formula; space group; case; theory; result
Pb2SSe3Sn2; P3m1; at 3 gigapascals; PBEsol; calculated Eg (direct) 0.363 eV
Ba2SrInO; P4/mmm; -; MS-PBEl; DOS near EF (about ±0.2 eV) 0.745 states/eV per atom